Formula, Space group, Case, Theory, Result
PtCoNi2Si4, Pm, +0.8% uniaxial strain along [010], DFT-PBEsol, lattice parameter a 5.183 angstrom; unit cell dimension b 3.385 angstrom; c-axis length 5.702 angstrom; mass density 8.030 g/cm^3; avg. NN distance r_NN 2.289 angstrom; minimum first-shell distance around Si 2.225 angstrom
Pb2HfSnO6, Pmm2, -, DFT-PBEsol, maximum distance from O to its first-shell neighbors 2.167 angstrom
CoNi2Cu2, R3m, -, EAM (force field), polycrystalline shear modulus in the Voigt-Reuss-Hill approximation 72.09 GPa; Hill Young's modulus E_H 186.3 GPa; C11 272.4 GPa; C12 102.4 GPa; C13 77.45 GPa; C33 285.6 GPa
ordered Hg0.5Zn0.5Se0.5Te0.5, P2, "+3% biaxial strain in the (001) plane, other dimensions held", DFT-PBEsol, avg. NN distance r_NN 2.579 angstrom; minimum first-shell distance around Zn 2.433 angstrom; maximum distance from Zn to its first-shell neighbors 2.878 angstrom